Computed values

Q: What does LDA give for AuCu2 (space group #63)?
A: The density of states N(E) averaged over approximately E_F ± 0.2 eV is 0.310 states/eV per atom.

Q: What does revTPSS give for In3Pd2 (space group #164) (+2% [11-20] uniaxial strain)?
A: The density of states N(E) averaged over approximately E_F ± 0.2 eV is 0.304 states/eV per atom.

Task: estimate the LDA result for ZnCuPdLa (space group #160) (ε_biax = -3.6% in the (11-20) plane).
Answer: density of states N(E) averaged over approximately E_F ± 0.2 eV 0.573 states/eV per atom and mean Fermi velocity ⟨v_F⟩ 4.890 10⁵ m/s

Q: What does PBEsol give for ZrVNb2N4 (space group P3m1)?
A: The density of states N(E) averaged over approximately E_F ± 0.2 eV is 0.267 states/eV per atom, the arithmetic mean of the Voigt and Reuss shear moduli is 180.1 GPa, the E_VRH is 453.6 GPa, the second-order elastic constant C11 is 564.8 GPa, the second-order elastic constant C12 is 188.7 GPa and the second-order elastic constant C13 is 170.1 GPa.